Simulation summary

| Formula | Symmetry | Case | Functional | Result |
|---|---|---|---|---|
| AlB2-type chromium diboride | P6/mmm, No. 191 | B-site P, with 25% phosphorus | r²SCAN | DOS near E$_F$ (about ±0.4 eV) 0.362 states/eV per atom; DOS spin polarization near E$_F$ 24.77 %; total magnetic moment per cell 3.869 Bohr magnetons; max. atomic spin moment m$_s$ 2.082 Bohr magnetons |
| ordered Sr$_{1.5}$Ca$_{0.5}$RhAgN | Fmmm, No. 69 | - | r2SCAN+SOC | DOS near E$_F$ (about ±0.4 eV) 0.376 states/eV per atom; mixing enthalpy with respect to P4/mmm Ca$_2$RhAgN and P4/mmm Sr$_2$RhAgN 11.29 meV/atom |